Simulation summary

Crystal; System; Method; Remark; Segregation energy relative to a substitutional site in bulk Ru (negative = favorable segregation) [eV]
Pt at the (112̄1)[11̄00] symmetric tilt grain boundary of hcp Ru; solute at the most compressed Ru site of the GB, 1 atom per 0.84 nm²; DFT-r2SCAN; this method missed its lab check; -0.02